Calculated properties

DFT (LDA) predicts that NaMoS3 (Pm-3m) (at 3 GPa) has a lowest zone-center optical phonon frequency (negative if imaginary) of -38.46 cm^-1.

PET-MAD-S 1.6+D3(BJ) (machine-learned potential) predicts that AuAsF4 (#65) has a lowest zone-center optical phonon frequency (negative if imaginary) of -270.9 cm^-1.

DFT-PBE predicts that AlGaAsSb (#160) (+0.8% biaxial strain parallel to (0001)) has a lowest zone-center optical phonon frequency (negative if imaginary) of 56.12 cm^-1.

PET-OMAD-S (machine-learned potential) predicts that In2PAs (P-4m2) has a lowest zone-center optical phonon frequency (negative if imaginary) of 58.41 cm^-1.

DFT-PBEsol predicts that GaLuO3 (R3c) has a lowest zone-center optical phonon frequency (negative if imaginary) of 123.0 cm^-1, a direction-averaged optical dielectric constant of 4.494, a long-wavelength index of refraction (isotropic average) of 2.120 and a birefringence n∥ − n⊥ relative to the optic axis of -0.046.

DFT-PBE predicts that Ruddlesden-Popper TiSr2O4 has a lowest zone-center optical phonon frequency (negative if imaginary) of 85.72 cm^-1.

DFT-PBE gives W4Nb (I4/mmm) a lowest zone-center optical phonon frequency (negative if imaginary) of 104.7 cm^-1.

PET-OMAD-S (machine-learned potential) gives NbTaP2 (#156) a lowest zone-center optical phonon frequency (negative if imaginary) of 61.68 cm^-1.

vdW-DF-C09 predicts that SrB6 (#221) has a lowest zone-center optical phonon frequency (negative if imaginary) of 168.7 cm^-1.

rev-vdW-DF2 gives CsGeBrI2 (#123) a lowest zone-center optical phonon frequency (negative if imaginary) of -106.6 cm^-1.

r2SCAN+D3(BJ)-ATM predicts that wurtzite InAs has a lowest zone-center optical phonon frequency (negative if imaginary) of 41.12 cm^-1.

DFT (LDA) gives lonsdaleite Ge a lowest zone-center optical phonon frequency (negative if imaginary) of 53.77 cm^-1.

PET-MAD-S 1.6 (machine-learned potential) predicts that TaNbTe8 (P422) has a lowest zone-center optical phonon frequency (negative if imaginary) of 61.64 cm^-1.

MACE-MPA-0 (machine-learned potential) predicts that CdPbTe2O6 (#6) has a lowest zone-center optical phonon frequency (negative if imaginary) of -69.85 cm^-1.

MACE-MPA-0 (machine-learned potential) gives Ta2PbLi2O7 (#139) a lowest zone-center optical phonon frequency (negative if imaginary) of -66.36 cm^-1.

r2SCAN+rVV10 predicts that TiZrPb2O6 (#99) (+2.4% biaxial (001) strain at constant perpendicular cell length) has a lowest zone-center optical phonon frequency (negative if imaginary) of -136.7 cm^-1.